otherwise hydrogen-terminated Si(110) surface, reaction GeH3SiH3(g) → GeH2SiH3* + H* (dissociative adsorption) at two bonded surface atoms (bare Si and bare Si), 1.25 nm² cell | transition-state theory on r2SCAN+rVV10 (remark: this method missed its lab check on barriers) | log10 of the rate of crossing the barrier in s⁻¹ (from the gas at 1 Torr, per free site, 400 °C) 2.2 | log10 of the rate of crossing the barrier in s⁻¹ (from the gas at 1 Torr, per free site, 600 °C) 2.1 | log10 of the rate of crossing the barrier in s⁻¹ (from the gas at 1 Torr, per free site, 800 °C) 2.0 | log10 of the rate of crossing the barrier in s⁻¹ (from the gas at 1 Torr, per free site, 1000 °C) 2.0 | log10 of the rate constant of crossing the barrier in s⁻¹ (from the adsorbed state, 400 °C) 9.8 | log10 of the rate constant of crossing the barrier in s⁻¹ (from the adsorbed state, 600 °C) 10.4
α-cristobalite SiO2(101) terminated by 4.9 non-geminal single silanol groups per nm², reaction O-SiHCl2* + NH3 → O-SiHCl(NH2)* + HCl (co-reactant's ligand exchange; following O-H* + SiHCl3 → O-SiHCl2* + HCl; the grafted Si is bonded to one O of the surface), 1.63 nm² cell | transition-state theory on rev-vdW-DF2//r2SCAN+rVV10 (remark: r2SCAN+rVV10 missed its lab check on barriers; the products lie above the transition state) | log10 of the rate of crossing the barrier in s⁻¹ (from the gas at 1 Torr, per free site, 100 °C) 2.2 | log10 of the rate of crossing the barrier in s⁻¹ (from the gas at 1 Torr, per free site, 200 °C) 1.9 | log10 of the rate of crossing the barrier in s⁻¹ (from the gas at 1 Torr, per free site, 300 °C) 1.7 | log10 of the rate of crossing the barrier in s⁻¹ (from the gas at 1 Torr, per free site, 400 °C) 1.6 | log10 of the rate constant of crossing the barrier in s⁻¹ (from the adsorbed state, 100 °C) 6.5 | log10 of the rate constant of crossing the barrier in s⁻¹ (from the adsorbed state, 200 °C) 7.7